Computed values

r²SCAN run on non-crystalline Ga-Zn oxide of metal composition Ga:Zn = 5:1, O atom (bonded to 3 Ga; 3.35 Å from the defect) at interstitial H (charge -1; as a hydroxyl; nearest metals Ga at 2.3 Å, Ga at 2.3 Å, Zn at 3.0 Å, Ga at 3.0 Å and Ga at 3.1 Å) (remark: not checked against measurements; a learned potential made the glass; the structure isn't a minimum in HSE06; metals trap two of the electrons; without the cell's charged background, about 0.2 eV higher per unit of positive charge; with the core hole its sign may differ) finished: ΔE_B(O 1s, initial state) with respect to the pristine-film O average = -0.61 eV, ΔE_B(O 1s, initial state) with respect to the same site in the defect-free cell = -0.25 eV
HSE run on a Si dangling bond (backed by two O and one Si) near the interface of SiO2 on Si(111), 1.4 Å into the amorphous SiO2 from interface 1, total charge 0, reaction: Si• + HCl → Si-Cl + H (remark: one path at one site in one model; the released atom ends up bonded, not free; an end point may not be fully relaxed; more than one step, with one saddle converged; not checked against measurements) finished: E_TS − E(DB⁰) − E(HCl, gas) = 0.81 eV
CCSD(T)//ωB97X-D3(BJ) run on gas-phase dissociative ionization e⁻ + InMe(NEt2) → In(NEt2) + CH3⁺ + 2 e⁻ (remark: not checked against measurements) finished: E_th (thermochemical, 0 K) = 10.53 eV
PBEsol on r²SCAN geometries run on trinickel silicide (space group Pm-3m), Pd interstitial (remark: not checked against measurements; it pushes an atom of Ni off its site) finished: Pd defect formation energy (reference: elemental bulk Pd) = 3.81 eV
r²SCAN run on In-Ga-Zn oxide (amorphous, 3:1:1 metal atomic ratio), Ga atom (neighbours O at 1.82, 1.82 and 1.91 Å; H at 1.56 Å; nearest metal In at 3.01 Å; 1.56 Å from the defect) at an O vacancy holding one H (charge +1; as H on metal; the missing O was bonded to 2 In, 1 Ga and 1 Zn; nearest metals Ga at 1.7 Å, In at 2.2 Å, In at 2.3 Å, Zn at 2.7 Å and Ga at 3.2 Å) (remark: such values missed their lab check; a learned potential made the glass; includes a lasting rearrangement of the glass) finished: ⁷¹Ga quadrupole coupling C_Q (eQV_zz/h) = 23.6 MHz, quadrupolar asymmetry = 0.48
optB88-vdW//rev-vdW-DF2 run on the reaction Rh(MeCp)(chd)* + O* → Rh(cyclo[C(CH2)CHCHCHCH])(chd)* + OH* on Rh(111) precovered with 7.6 O per nm², 1.57 nm² cell, chd: 1,3-cyclohexadiene (remark: the same calculation in rev-vdW-DF2 missed its lab check on clean surfaces' barriers; the layer has a lower arrangement that the search missed; the layer rearranges into a higher form than its reference, and a lower one may exist; the search may have missed a lower arrangement of the layer; it binds differently on the clean surface; the clean surface's cell may differ in width) finished: ΔE_a,app (covered − clean), with gas-phase reference states = 0.80 eV
r²SCAN+rVV10 run on bare α-quartz SiO2(0001), closed by siloxane bridges, band of the symmetric Hf-N stretch of N bonded to two C and Hf (mixed with the rock of CH3 bonded to C; one mode per cell) at the reacting site after the step Hf(NEtMe)4 → Hf(NEtMe)3* + NEtMe*, 1.4 nm² surface cell (remark: not checked against measurements; the product may have lower forms) finished: IR band intensity per simulation cell (electric field along the surface normal) = 5.6 km/mol
HSE run on rhombohedral Bi2Se3 (space group R-3m), Sb on Se's site, on the 6c site with 3 Bi neighbours at a mean 2.85 Å (remark: spin-orbit coupling matters here, and is left out; an unsure finite-size correction; this method missed its lab check) finished: (5+/-) thermodynamic transition level above the valence band edge = 0.32 eV, (5+/-) thermodynamic transition level below the conduction band edge = 0.51 eV